Formula	Symmetry	Case	Theory	Remark	Result
wurtzite GaN	P6_3mc, No. 186	Cd replacing Ga next to Cd replacing Ga (Cd_Ga–Cd_Ga), spin magnetic moments of 3 and 2 μB in charge states +1 and 0, respectively	DD-r²SCAN	the spin is unsure	mass-weighted displacement ΔQ between the charge states (+1/0) 1.40 amu^½ Å; largest displacement of an atom between the charge states (+1/0) 0.07 Å
ordinary germanium-germanium bond near the boundary between nitridated GeO2 and the Ge(001) surface	-	1.1 Å into the Ge from interface 2, at a site bonded to 3 Ge + 1 N	HSE06 hybrid DFT	one site in one model; one charge is only metastable; its rebonding leaves an atom further out short of a bond; this method missed its lab check; includes rebonding	mass-weighted displacement ΔQ between the charge states (+1/0) 14.5 amu^½ Å
HfSiO4	I41/amd	Zn on Hf's site, net spin 1 μB at charge +1 and 0 μB at charge 0	r2SCAN meta-GGA	the same atoms are lower as another defect; the spin is unsure; one charge would lose its carrier to a band	mass-weighted displacement ΔQ between the charge states (+1/0) 0.69 amu^½ Å; largest displacement of an atom between the charge states (+1/0) 0.02 Å
diamond cubic Si	Fd-3m, No. 227	B at a substitutional site next to Au at a substitutional site (B_Si–Au_Si), spin magnetic moments of 1 and 2 μB in charge states +1 and 0, respectively	r2SCAN meta-GGA	the spin is unsure	mass-weighted displacement ΔQ between the charge states (+1/0) 0.90 amu^½ Å; largest displacement of an atom between the charge states (+1/0) 0.05 Å
wurtzite AlN	P63mc	interstitial N, net spin 1 μB at charge -2 and 0 μB at charge -3	DD-r²SCAN	one charge is never the lowest (negative U)	mass-weighted displacement ΔQ between the charge states (-2/-3) 2.07 amu^½ Å; largest displacement of an atom between the charge states (-2/-3) 0.34 Å
diamond-cubic Ge	Fd-3m, No. 227	monovacancy next to Si at a substitutional site (V_Ge–Si_Ge), spin magnetic moments of 1 and 2 μB in charge states -1 and -2, respectively	HSE06 hybrid DFT	the spin is unsure; the pair isn't bound at some charges	mass-weighted displacement ΔQ between the charge states (-1/-2) 3.15 amu^½ Å; largest displacement of an atom between the charge states (-1/-2) 0.17 Å
corundum (Al2O3)	-	Ni in an interstitial position (Ni_i), spin magnetic moments of 2 and 1 μB in charge states +2 and +1, respectively	HISS	-	mass-weighted displacement ΔQ between the charge states (+2/+1) 1.42 amu^½ Å; largest displacement of an atom between the charge states (+2/+1) 0.16 Å
Sb on Si's site near the interface of SiO2 on Si(001) (model 3)	-	1.2 Å into the amorphous SiO2 from interface 2, at a site bonded to 4 O	HSE06 hybrid DFT	one site in one model; includes a wider rearrangement of the stack; not converged with the cell's size; this method missed its lab check; includes rebonding	mass-weighted displacement ΔQ between the charge states (0/-1) 21.5 amu^½ Å
4H-SiC	P6_3mc, No. 186	C-site vacancy next to B replacing C (V_C–B_C), C(k) and C(k) sites, total magnetization 1 μ_B (q = 0) and 0 μ_B (q = -1)	HSE06 hybrid DFT	-	mass-weighted displacement ΔQ between the charge states (0/-1) 1.87 amu^½ Å; largest displacement of an atom between the charge states (0/-1) 0.16 Å
P_In point defect close to the Al2O3/InP(001) interface, In-terminated on the InP side	-	0.4 Å into the InP from interface 1, the upper cation-terminated (001) face of InP against Al2O3, site bonded to 3 O + 2 P	HSE06 hybrid DFT	one site in one model; one charge is only metastable; includes a wider rearrangement of the stack; this method missed its lab check; includes rebonding	mass-weighted displacement ΔQ between the charge states (+2/+1) 21.1 amu^½ Å
interstitial hydrogen near the interface of an Al2O3 layer on As-terminated GaAs(001)	-	Al2O3/GaAs(001) interface 2, lower As-terminated GaAs face, 1.0 Å away on the GaAs side, coordinated by 1 As (q = +1) or 1 As (q = -1)	HSE06 hybrid DFT	one site in one model; this method missed its lab check; includes rebonding	mass-weighted displacement ΔQ between the charge states (+1/-1) 10.7 amu^½ Å
cubic diamond (C)	-	Nb at a substitutional site (Nb_C), spin magnetic moments of 0 and 1 μB in charge states +1 and 0, respectively	HISS	-	mass-weighted displacement ΔQ between the charge states (+1/0) 5.12 amu^½ Å; largest displacement of an atom between the charge states (+1/0) 0.50 Å
A-type La2O3	-	Cr replacing La (Cr_La), spin magnetic moments of 1 and 0 μB in charge states +4 and +3, respectively	DD-r²SCAN	an unsure charge correction	mass-weighted displacement ΔQ between the charge states (+4/+3) 3.55 amu^½ Å; largest displacement of an atom between the charge states (+4/+3) 0.25 Å
α-quartz SiO2	P3_221, No. 154	O interstitial next to Zr replacing Si (O_i–Zr_Si), net spin moment: 1 μB for charge -1, 0 μB for charge -2, metastable defect configuration for charge -1	HSE06 hybrid DFT	-	mass-weighted displacement ΔQ between the charge states (-1/-2) 3.69 amu^½ Å; largest displacement of an atom between the charge states (-1/-2) 0.49 Å
InGaZnO4	P2/m, No. 10	In-site vacancy next to Mg replacing Zn (V_In–Mg_Zn), cation-ordered structure, In site coordinated by 6 O, average distance 2.19 Å, total magnetic moment 1 μB for q = 0 and 2 μB for q = -1, metastable configuration for q = 0	HISS	the same atoms are lower as another defect; may be a broken-symmetry spin state; the pair isn't bound at some charges	mass-weighted displacement ΔQ between the charge states (0/-1) 3.72 amu^½ Å; largest displacement of an atom between the charge states (0/-1) 0.24 Å
interstitial O near the interface of amorphous ZrO2 on amorphous Al2O3	-	5.1 Å into the amorphous Al2O3 from interface 2, bonded to 2 O at charge +2, bonded to 3 Al at charge -2	HSE06 hybrid DFT	one site in one model; the defect moves or rebonds away from this site; its depth differs with its charge; this method missed its lab check; includes rebonding	mass-weighted displacement ΔQ between the charge states (+2/0) 19.7 amu^½ Å
monoclinic Ga2O3	-	Ga-site vacancy next to Zr replacing Ga (V_Ga–Zr_Ga), 4-fold O-coordinated Ga site (mean distance 1.84 Å) and 4-fold O-coordinated Ga site (mean distance 1.84 Å), total magnetic moment 1 μB for q = -1 and 0 μB for q = -2, metastable configuration for q = -1	r2SCAN meta-GGA	it has rearranged away from the named sites; one charge is never the lowest (negative U)	mass-weighted displacement ΔQ between the charge states (-1/-2) 2.39 amu^½ Å; largest displacement of an atom between the charge states (-1/-2) 0.12 Å
rock-salt MgO	-	Co replacing Mg (Co_Mg), net spin moment: 2 μB for charge +1, 3 μB for charge 0, metastable defect configuration for charge +1	HSE06 hybrid DFT	a lower electronic state was found	mass-weighted displacement ΔQ between the charge states (+1/0) 1.56 amu^½ Å; largest displacement of an atom between the charge states (+1/0) 0.17 Å
extra O atom at an interstitial site near the amorphous HfO2/amorphous InGa3Zn2O8 interface	-	3.4 Å deep in the a-HfO2 layer measured from interface 2, with bonds to 2 Hf and 1 O when charged +2, and to 3 Hf when charged -2	HSE06 hybrid DFT	one site in one model; includes a wider rearrangement of the stack; the defect moves or rebonds away from this site; not converged with the cell's size; its depth differs with its charge; this method missed its lab check; includes rebonding	mass-weighted displacement ΔQ between the charge states (+1/-2) 29.4 amu^½ Å
rutile (TiO2)	-	Y replacing Ti (Y_Ti), spin magnetic moments of 1 and 0 μB in charge states 0 and -1, respectively	HSE06 hybrid DFT	depends on the cell's size	mass-weighted displacement ΔQ between the charge states (0/-1) 3.08 amu^½ Å; largest displacement of an atom between the charge states (0/-1) 0.24 Å
interstitial O near the interface of amorphous HfO2 on amorphous InGaZn4O7	-	4.0 Å into the amorphous InGaZn4O7 from interface 2, bonded to 1 O at charge +2, bonded to 4 Zn at charge -2	HSE06 hybrid DFT	one site in one model; not converged with the cell's size; this method missed its lab check; includes rebonding	mass-weighted displacement ΔQ between the charge states (+1/0) 19.2 amu^½ Å
bixbyite In2O3	-	N replacing O (N_O), spin magnetic moments of 2 and 1 μB in charge states +3 and +2, respectively	HISS	-	mass-weighted displacement ΔQ between the charge states (+3/+2) 3.70 amu^½ Å; largest displacement of an atom between the charge states (+3/+2) 0.27 Å
interstitial O near the interface of amorphous La2O3 on amorphous SiO2	-	3.2 Å into the amorphous La2O3 from interface 1, bonded to 4 La + 1 O at charge +2, bonded to 4 La at charge -2	HSE06 hybrid DFT	one site in one model; includes a wider rearrangement of the stack; the defect moves or rebonds away from this site; not converged with the cell's size; its depth differs with its charge; this method missed its lab check; includes rebonding	mass-weighted displacement ΔQ between the charge states (+2/-2) 26.0 amu^½ Å
missing N atom near the interface of a Si3N4 film on Si(001)	-	distance to interface 2 = 2.3 Å, in a-Si3N4, Si coordination number 3	HSE06 hybrid DFT	one site in one model; includes a wider rearrangement of the stack; the carrier is trapped on other atoms nearby; its rebonding leaves an atom further out short of a bond; this method missed its lab check	mass-weighted displacement ΔQ between the charge states (0/-1) 1.7 amu^½ Å
zinc-blende BN	-	B-site vacancy (V_B), spin magnetic moments of 1 and 0 μB in charge states -2 and -3, respectively	r2SCAN meta-GGA	-	mass-weighted displacement ΔQ between the charge states (-2/-3) 0.46 amu^½ Å; largest displacement of an atom between the charge states (-2/-3) 0.06 Å
monoclinic ZrO2	P2_1/c, No. 14	Ti replacing Zr (Ti_Zr), spin magnetic moments of 1 and 2 μB in charge states -1 and -2, respectively	DD-r²SCAN	-	mass-weighted displacement ΔQ between the charge states (-1/-2) 1.32 amu^½ Å; largest displacement of an atom between the charge states (-1/-2) 0.11 Å
HfZrO4	Pc	N on O's site, on the O site with 1 Hf + 2 Zr neighbours at a mean 2.11 Å, net spin 0 μB at charge +3 and 1 μB at charge +2, in a metastable form at charge +2	DD-r²SCAN	it has rearranged away from the named sites	mass-weighted displacement ΔQ between the charge states (+3/+2) 5.27 amu^½ Å; largest displacement of an atom between the charge states (+3/+2) 0.66 Å
interstitial O near the interface of SiO2 on Si3N4	-	5.8 Å into the amorphous SiO2 from interface 1, bonded to 1 O + 1 Si at charge 0, bonded to 2 Si at charge -2	HSE06 hybrid DFT	one site in one model; a metastable level; its depth differs with its charge; this method missed its lab check; includes rebonding	mass-weighted displacement ΔQ between the charge states (0/-1) 12.3 amu^½ Å
β-Si3N4	P6_3/m, No. 176	N-site vacancy next to C replacing Si (V_N–C_Si), on N bonded to 3 Si at 1.74 Å on average, magnetization 1 μB per cell at charge -2 and 0 μB per cell at charge -3, not the lowest-energy form at charge -2	HISS	it has rearranged away from the named sites; the same atoms are lower as another defect	mass-weighted displacement ΔQ between the charge states (-2/-3) 1.72 amu^½ Å; largest displacement of an atom between the charge states (-2/-3) 0.26 Å
S at the O site near the interface of a-HfO2 on ML WS2	-	distance to interface 1 = 6.0 Å, in a-HfO2, Hf coordination number 3	HSE06+D3(BJ)	one site in one model; this method missed its lab check; includes rebonding	mass-weighted displacement ΔQ between the charge states (+2/0) 19.2 amu^½ Å
o-HfO2	Pca2_1, No. 29	Al replacing Hf (Al_Hf), spin magnetic moments of 2 and 1 μB in charge states +1 and 0, respectively	HISS	the same atoms are lower as another defect	mass-weighted displacement ΔQ between the charge states (+1/0) 3.28 amu^½ Å; largest displacement of an atom between the charge states (+1/0) 0.17 Å
O_i near the Al2SiO5/GaN(0001) interface	-	1.3 Å into the GaN from interface 2, the N face, (000-1), of GaN against Al2SiO5, bonded to 4 Ga at charge +2, bonded to 3 Ga at charge -2	HSE06 hybrid DFT	one site in one model; includes a wider rearrangement of the stack; the defect moves or rebonds away from this site; its depth differs with its charge; this method missed its lab check; includes rebonding	mass-weighted displacement ΔQ between the charge states (+2/0) 17.7 amu^½ Å